Simulation summary

Within PBE0-D3(BJ)/SMD//B3LYP-D4, the Sn–O bond-breaking reaction of HF with the Sn(CH₃)(OH)₂-OSn(OH)₂CH₃ cluster (Sn-oxo photoresist model) in water (1 M etchant, 3 more waters treated explicitly, bond from the metal to the incoming group forms first) (remark: this method missed its lab check; the change with temperature is unreliable; the metal has fewer neighbors than in many solids, so may react far more easily than its film; the metal may hold too few waters; ωB97M-V's barriers on metals are below measured ones; forms with a further bridge, which can be much lower, were left out) is found to have a log10 of the pseudo-first-order Eyring rate constant per bond in s⁻¹ at 80 °C and 1 mol/L etchant of 9.4.